Formula; Symmetry; Theory; Result
(101̄2) hP16-WB₃ surface; -; r²SCAN; γ_surf 3.23 J m⁻²
TmAgS₂; P4̄2₁m; r²SCAN; average volume per atom 21.1 Å^3/atom
(101) CuMg₃AlTe₅ surface; P1; r2SCAN+rVV10; γ_surf 0.57 J m⁻²
Y₂GaSn; P2₁/m; r²SCAN; mean energy for a set of vacant lattice sites 2.14 eV